Calculated properties

Q: What does r2SCAN give for Mo2Fe6P3 (Pmmn)?
A: The magnetisation μ0M is 1.18 T and the spin polarization at the Fermi level is -23 %.

Task: estimate the r²SCAN+rVV10 result for K₃Ce₂TiSe₆ (C2/m).
Answer: magnetisation μ0M 0.10 T

Task: estimate the r²SCAN+U result for Sr₁₆Ti₈O₃₁ (P-1).
Answer: magnetisation μ0M 0.030 T

Q: What does r²SCAN+U give for Na₂MoF₆ (P4₂/mnm)?
A: The magnetisation μ0M is 0.18 T.

Q: What does r²SCAN+U+rVV10 give for RbMoBr₆ (C2/c)?
A: The magnetisation μ0M is 0.045 T.

Q: What does r²SCAN+rVV10 give for Li2IrCl6 (R-3)?
A: The magnetisation μ0M is 0.063 T and the spin polarization at the Fermi level is -100 %.

Task: estimate the r2SCAN result for Y2MnAg (P4/mmm).
Answer: magnetisation μ0M 0.46 T and spin polarization at the Fermi level -26 %

Task: estimate the r2SCAN result for NaBaEuSi3O9 (P212121).
Answer: magnetisation μ0M 0.34 T

Q: What does r²SCAN+rVV10 give for LiCeEuSe₃ (Cmcm)?
A: The magnetisation μ0M is 0.60 T.

Task: estimate the r2SCAN result for ScVGe (P4/nmm).
Answer: magnetisation μ0M 0.14 T and spin polarization at the Fermi level 36 %

Task: estimate the r²SCAN+U result for Bi₂CuIrO₈ (Cmmm).
Answer: magnetisation μ0M 0.17 T and spin polarization at the Fermi level -75 %

Q: What does r²SCAN+U give for Na₂Sc₂MoO₆ (C2/m)?
A: The magnetisation μ0M is 0.17 T.